Simulation summary

- the reaction CH3CH2I* → CH3CHI* + H* on Ir(111) precovered with 1.9 (MeCp) per nm², 1.61 nm² cell: harmonic transition-state theory on r²SCAN+rVV10//rev-vdW-DF2 (remark: the same calculation in rev-vdW-DF2 missed its lab check on clean surfaces' barriers; the barrier may be too high, as the path starts above the reactants' lowest state) 200 °C forward rate constant, log10(k/s⁻¹) 2.9, 300 °C forward rate constant, log10(k/s⁻¹) 4.6, 400 °C forward rate constant, log10(k/s⁻¹) 5.8, log10 of the backward rate constant in site⁻¹ s⁻¹ at 300 °C and unit coverages 1.4
- elementary step N$_2$H$_4$* → NH$_2$NH* + H* on PF$_3$-covered Rh(111) with 3.0 preadsorbed PF$_3$ per nm², 1.01 nm² surface supercell: harmonic transition-state theory on rev-vdW-DF2 (remark: this method missed its lab check on clean surfaces' barriers) 200 °C forward rate constant, log10(k/s⁻¹) 4.8, 300 °C forward rate constant, log10(k/s⁻¹) 6.2, 400 °C forward rate constant, log10(k/s⁻¹) 7.2, log10 of the backward rate constant in site⁻¹ s⁻¹ at 300 °C and unit coverages 3.1
- ring ligand detachment from adsorbed Ru(cyclo[CCHCHCHCHCH]) to form Ru* and cyclo[CCHCHCHCHCH]* on the mixed Al–Ru termination of RuAl(110): harmonic transition-state theory on r²SCAN+rVV10//rev-vdW-DF2 (remark: the same calculation in rev-vdW-DF2 missed its lab check on barriers; an adsorbate's ring lies on the surface, and has nearly left its metal; the saddle has no imaginary mode on a rigid slab; the slab's lower magnetic state isn't used) 200 °C forward rate constant, log10(k/s⁻¹) -1.5, 300 °C forward rate constant, log10(k/s⁻¹) 1.0, 400 °C forward rate constant, log10(k/s⁻¹) 2.7
- decomposition of the PH adsorbate to H and P adatoms on silicon-terminated Mo$_5$Si$_3$(110): harmonic transition-state theory on r²SCAN+rVV10//rev-vdW-DF2 (remark: the same calculation in rev-vdW-DF2 missed its lab check on barriers; the barrier may be too low, as DFT didn't follow the whole path) 200 °C forward rate constant, log10(k/s⁻¹) 11.5, 300 °C forward rate constant, log10(k/s⁻¹) 11.8, 400 °C forward rate constant, log10(k/s⁻¹) 12.0, log10 of the backward rate constant in site⁻¹ s⁻¹ at 300 °C and unit coverages 5.8
- HCOOH(ad) → COOH(ad) + H(ad) on Cp/Mo(321) (Cp precoverage 2.4 × 10¹⁴ cm⁻²), 1.67 nm² surface supercell: harmonic transition-state theory on r²SCAN+rVV10//rev-vdW-DF2 (remark: the same calculation in rev-vdW-DF2 missed its lab check on clean surfaces' barriers; the layer has a lower arrangement that the search missed; the barrier may be far too high, as the path may not begin at the reactant's lowest pose) 200 °C forward rate constant, log10(k/s⁻¹) 6.7, 300 °C forward rate constant, log10(k/s⁻¹) 7.8, 400 °C forward rate constant, log10(k/s⁻¹) 8.6, log10 of the backward rate constant in site⁻¹ s⁻¹ at 300 °C and unit coverages 4.0
- the reaction Al(CH3)2* → Al(CH3)* + CH3* on Al-terminated Ni2Al3(10-11): harmonic transition-state theory on r²SCAN+rVV10//rev-vdW-DF2 (remark: the same calculation in rev-vdW-DF2 missed its lab check on barriers) 200 °C forward rate constant, log10(k/s⁻¹) 12.3, 300 °C forward rate constant, log10(k/s⁻¹) 12.4, 400 °C forward rate constant, log10(k/s⁻¹) 12.5, log10 of the backward rate constant in site⁻¹ s⁻¹ at 300 °C and unit coverages 6.4
- the reaction Ti(N(CH3)2)4* → Ti(N(CH3)2)3* + N(CH3)2* on Si/Ti-terminated C54-TiSi2(131) (axes a < b < c): harmonic transition-state theory on RPBE//rev-vdW-DF2 (remark: no saddle, as the path falls straight to the products; the reactant is unbound in this method, so this means little) 200 °C forward rate constant, log10(k/s⁻¹) 13.0, 300 °C forward rate constant, log10(k/s⁻¹) 13.1, 400 °C forward rate constant, log10(k/s⁻¹) 13.1
- Ta–Cl bond cleavage in TaCl* on Al-terminated Al$_3$Ta(110) precovered to 2.9 I per nm², 1.4 nm² surface supercell: harmonic transition-state theory on RPBE//rev-vdW-DF2 (remark: an adsorbed state may be short-lived) 200 °C forward rate constant, log10(k/s⁻¹) 8.0, 300 °C forward rate constant, log10(k/s⁻¹) 8.7, 400 °C forward rate constant, log10(k/s⁻¹) 9.3, log10 of the backward rate constant in site⁻¹ s⁻¹ at 300 °C and unit coverages 9.5
- reaction Ru(CH2CHCH2)2(cod)* → Ru(cyclo[CCH2CH2CHCHCH2CH2CH])(CH2CHCH2)2* + H* on Ru(0001) precovered with 7.5 O per nm², 1.59 nm² cell, cod: 1,5-cyclooctadiene: harmonic transition-state theory on r²SCAN+rVV10//rev-vdW-DF2 (remark: the same calculation in rev-vdW-DF2 missed its lab check on clean surfaces' barriers; the barrier may be too high, as the path starts above the reactants' lowest state; may be too fast, as any rise to the separated fragments isn't counted) 200 °C forward rate constant, log10(k/s⁻¹) -0.9, 300 °C forward rate constant, log10(k/s⁻¹) 1.4, 400 °C forward rate constant, log10(k/s⁻¹) 3.1
- step in which adsorbed Hf(NH)F4 and adsorbed H react to give adsorbed Hf(NH)F3 and adsorbed HF on Hf/N-terminated HfN(100): harmonic transition-state theory on RPBE//rev-vdW-DF2 (remark: freeing the products takes more than this barrier; only an estimate, as no saddle converged; a reactant or product has no intact minimum) log10 of the forward rate constant in s⁻¹ at 200 °C, per site at unit coverages -18.9, log10 of the forward rate constant in s⁻¹ at 300 °C, per site at unit coverages -13.3, log10 of the forward rate constant in s⁻¹ at 400 °C, per site at unit coverages -9.3
- CCHN* → CHC* + N* on Co/Si-terminated CoSi$_2$(110): harmonic transition-state theory on optB88-vdW//rev-vdW-DF2 (remark: the same calculation in rev-vdW-DF2 missed its lab check on barriers) 200 °C forward rate constant, log10(k/s⁻¹) 2.4, 300 °C forward rate constant, log10(k/s⁻¹) 4.3, 400 °C forward rate constant, log10(k/s⁻¹) 5.7, log10 of the backward rate constant in site⁻¹ s⁻¹ at 300 °C and unit coverages 8.6
- reaction Ni(CH2CHCH)(Cp)* → Ni(Cp)* + CH2CHCH* on Ni/Si-terminated NiSi(010) (axes b < a < c): harmonic transition-state theory on RPBE//rev-vdW-DF2 (remark: an adsorbate's ring lies on the surface, and has nearly left its metal) 200 °C forward rate constant, log10(k/s⁻¹) 7.9, 300 °C forward rate constant, log10(k/s⁻¹) 8.8, 400 °C forward rate constant, log10(k/s⁻¹) 9.5
- SiH$_3$Cl* → SiH$_2$Cl* + H* on Si-terminated IrSi(011) (b < a < c) with 5.1 F nm⁻² preadsorbed, 1.57 nm² surface supercell: harmonic transition-state theory on optB88-vdW//rev-vdW-DF2 (remark: the same calculation in rev-vdW-DF2 missed its lab check on clean surfaces' barriers; it may split as it lands) 200 °C forward rate constant, log10(k/s⁻¹) 10.6, 300 °C forward rate constant, log10(k/s⁻¹) 10.9, 400 °C forward rate constant, log10(k/s⁻¹) 11.1
- SiH$_3$CH$_3$* → CH$_3$* + SiH$_3$* on Si-terminated Mo$_3$Si(110) with 8.9 preadsorbed Si atoms/nm², 1.35 nm² surface supercell: harmonic transition-state theory on rev-vdW-DF2 (remark: this method missed its lab check on clean surfaces' barriers; the surface itself rearranges) 200 °C forward rate constant, log10(k/s⁻¹) -4.1, 300 °C forward rate constant, log10(k/s⁻¹) -1.7, 400 °C forward rate constant, log10(k/s⁻¹) 0.1, log10 of the backward rate constant in site⁻¹ s⁻¹ at 300 °C and unit coverages -8.8, log10 of the reaction probability per incident gas molecule at 300 °C -13.2
- elementary step HCO* → CH* + O* on the Si-terminated (210) surface of HfSi (cell with b < c < a): harmonic transition-state theory on r²SCAN+rVV10//rev-vdW-DF2 (remark: the same calculation in rev-vdW-DF2 missed its lab check on barriers) 200 °C forward rate constant, log10(k/s⁻¹) 5.2, 300 °C forward rate constant, log10(k/s⁻¹) 6.6, 400 °C forward rate constant, log10(k/s⁻¹) 7.6, log10 of the backward rate constant in site⁻¹ s⁻¹ at 300 °C and unit coverages -8.7
- CH$_2$CCHC(CH$_2$)O* → CH$_2$CCHCCH$_2$* + O* step on the (001) face of Al/Cu-terminated η2-CuAl, indexed with b < c < a: harmonic transition-state theory on rev-vdW-DF2 (remark: this method missed its lab check on barriers; a much lower path may exist) 200 °C forward rate constant, log10(k/s⁻¹) -2.6, 300 °C forward rate constant, log10(k/s⁻¹) 0.2, 400 °C forward rate constant, log10(k/s⁻¹) 2.1, log10 of the backward rate constant in site⁻¹ s⁻¹ at 300 °C and unit coverages -2.5
- PH$_2$(ads) → PH(ads) + H(ads) on Al-terminated NiAl(100): harmonic transition-state theory on r²SCAN+rVV10//rev-vdW-DF2 (remark: the same calculation in rev-vdW-DF2 missed its lab check on barriers) 200 °C forward rate constant, log10(k/s⁻¹) 6.4, 300 °C forward rate constant, log10(k/s⁻¹) 7.6, 400 °C forward rate constant, log10(k/s⁻¹) 8.5, log10 of the backward rate constant in site⁻¹ s⁻¹ at 300 °C and unit coverages -1.3
- the reaction Al(CH3)* → Al* + CH3* on Al-terminated Al3Ti(110) precovered with 10.7 C per nm², 1.4 nm² cell: harmonic transition-state theory on r²SCAN+rVV10//rev-vdW-DF2 (remark: the same calculation in rev-vdW-DF2 missed its lab check on clean surfaces' barriers; the surface itself rearranges; the layer has a lower arrangement that the search missed; the saddle has no imaginary mode on a rigid slab; may include a further rebuilding of the surface) 200 °C forward rate constant, log10(k/s⁻¹) 5.5, 300 °C forward rate constant, log10(k/s⁻¹) 6.6, 400 °C forward rate constant, log10(k/s⁻¹) 7.4
- surface reaction SiHN(CH$_2$CH(CH$_3$)(O))(CH$_3$)$_2$(ads) → SiN(CH$_2$CH(CH$_3$)(O))(CH$_3$)$_2$(ads) + H(ads) on Ni(111): harmonic transition-state theory on r²SCAN+rVV10//rev-vdW-DF2 (remark: the same calculation in rev-vdW-DF2 missed its lab check on barriers) 200 °C forward rate constant, log10(k/s⁻¹) 10.9, 300 °C forward rate constant, log10(k/s⁻¹) 11.3, 400 °C forward rate constant, log10(k/s⁻¹) 11.6, log10 of the backward rate constant in site⁻¹ s⁻¹ at 300 °C and unit coverages 9.0
- SiH$_4$* dissociation into SiH$_3$* and H* on Si-terminated NiSi$_2$(111) with 9.5 preadsorbed Cl atoms per nm², 1.15 nm² surface supercell: harmonic transition-state theory on optB88-vdW//rev-vdW-DF2 (remark: the same calculation in rev-vdW-DF2 missed its lab check on clean surfaces' barriers; the surface itself rearranges; the layer rearranges into a higher form than its reference, and a lower one may exist) 200 °C forward rate constant, log10(k/s⁻¹) -6.6, 300 °C forward rate constant, log10(k/s⁻¹) -3.6, 400 °C forward rate constant, log10(k/s⁻¹) -1.6, log10 of the backward rate constant in site⁻¹ s⁻¹ at 300 °C and unit coverages 4.2, log10 of the reactive sticking coefficient at 300 °C, neglecting site blocking by the layer -14.7
- reaction Cu(dmap)2* → Cu(CH3N(CH3)CH2CH(CH2)O)(dmap)* + H* on Al-terminated θ-CuAl2(001) precovered with 21.9 Cu per nm², 1.83 nm² cell, dmap: 1-dimethylamino-2-propoxide: harmonic transition-state theory on r²SCAN+rVV10//rev-vdW-DF2 (remark: the same calculation in rev-vdW-DF2 missed its lab check on clean surfaces' barriers; the surface itself rearranges; a bond is so stretched that an adsorbate may be little more than its pieces; the layer has a lower arrangement that the search missed; the layer is metastable; may be too fast, as any rise to the separated fragments isn't counted) 200 °C forward rate constant, log10(k/s⁻¹) -4.1, 300 °C forward rate constant, log10(k/s⁻¹) -1.2, 400 °C forward rate constant, log10(k/s⁻¹) 0.9
- reaction AlH3(N(CH3)3)* → AlH2(N(CH3)3)* + H* on Al-terminated γ-TiAl(110) precovered with 3.7 N(CH3)2 per nm², 1.37 nm² surface supercell: harmonic transition-state theory on rev-vdW-DF2 (remark: this method missed its lab check on clean surfaces' barriers; the layer rearranges into a higher form than its reference, and a lower one may exist; an adsorbed state may be short-lived; may be too fast, as any rise to the separated fragments isn't counted) 200 °C forward rate constant, log10(k/s⁻¹) 12.9, 300 °C forward rate constant, log10(k/s⁻¹) 12.9, 400 °C forward rate constant, log10(k/s⁻¹) 13.0
- surface reaction CH$_3$CH* → CH$_3$* + CH* over Al-terminated D0_23-ZrAl$_3$(110): harmonic transition-state theory on optB88-vdW//rev-vdW-DF2 (remark: the same calculation in rev-vdW-DF2 missed its lab check on barriers) 200 °C forward rate constant, log10(k/s⁻¹) -5.5, 300 °C forward rate constant, log10(k/s⁻¹) -2.3, 400 °C forward rate constant, log10(k/s⁻¹) 0.1, log10 of the backward rate constant in site⁻¹ s⁻¹ at 300 °C and unit coverages -2.8
- CH$_4$* → CH$_3$* + H* on Si/Ti-terminated Ti$_5$Si$_3$(0001): harmonic transition-state theory on r²SCAN+rVV10//rev-vdW-DF2 (remark: the same calculation in rev-vdW-DF2 missed its lab check on barriers; run without spin, with rev-vdW-DF2's change with spin added; the program warned about an electronic state) 200 °C forward rate constant, log10(k/s⁻¹) 7.9, 300 °C forward rate constant, log10(k/s⁻¹) 8.5, 400 °C forward rate constant, log10(k/s⁻¹) 8.9, log10 of the backward rate constant in site⁻¹ s⁻¹ at 300 °C and unit coverages -7.6, log10 of the reaction probability per incident gas molecule at 300 °C -3.2
- reaction Co(Me-amd)2* + H* → Co(Me-amd)* + HMe-amd* on Co(0001), HMe-amd: N,N'-dimethylacetamidine, Me-amd: N,N'-dimethylacetamidinate: harmonic transition-state theory on RPBE//rev-vdW-DF2 log10 of the forward rate constant in s⁻¹ at 200 °C, per site at unit coverages -0.2, log10 of the forward rate constant in s⁻¹ at 300 °C, per site at unit coverages 2.5, log10 of the forward rate constant in s⁻¹ at 400 °C, per site at unit coverages 4.4, log10 of the backward rate constant in site⁻¹ s⁻¹ at 300 °C and unit coverages 2.1
- reaction CoCl2* + Al* → AlCl* + CoCl* on Al/Co-terminated CoAl(110) precovered with 14.3 Al per nm², 0.91 nm² surface supercell: harmonic transition-state theory on RPBE//rev-vdW-DF2 (remark: an adsorbed state may be short-lived; it may split as it lands; the barrier may be too low, as DFT didn't follow the whole path; DFT didn't follow the whole path; may be too fast, as any rise to the separated fragments isn't counted) log10 of the forward rate constant in s⁻¹ at 200 °C, per site at unit coverages 11.6, log10 of the forward rate constant in s⁻¹ at 300 °C, per site at unit coverages 11.8, log10 of the forward rate constant in s⁻¹ at 400 °C, per site at unit coverages 12.0